First-principles data

Li3AgGa (P21/m)
functional: DFT-r2SCAN
E$_f$: -0.3 eV atom⁻¹

GaNdSb$_2$ (I$\bar{4}$2d, no. 122)
functional: Boltzmann equation in r2SCAN+rVV10
coherence fraction κ$_C$/(κ$_P$ + κ$_C$) at 300 K from r2SCAN BTE calculations: 6.47 %
average relative linewidth ⟨Γ/ω⟩ at 300 K from the r2SCAN phonon Boltzmann equation: 1.34 %

La2MgMnO6 (P21/c), gap: HSE06, wavelength: 193, thickness: 500
functional: r2SCAN+U with independent particles and HSE06's gap, at long wavelengths
n(0) (IPA): 2.19
long-wavelength birefringence in the independent-particle approximation: 0.025

MgTi4N5 (Immm)
functional: DFT-PBEsol
300 K nanowire resistivity for a square cross section 8 nm on a side: 25.3 μΩ·cm